Simulation summary

We ran HISS on Ti-on-Ga substitutional defect near the amorphous Al2O3/amorphous InGa3Zn2O8 heterointerface (0.4 Å deep in the a-InGa3Zn2O8 layer measured from interface 1, bonded to 4 O) (remark: one site in one model; shallow levels aren't counted) and found that its stable charge across the gap of amorphous InGa3Zn2O8 is 1 e.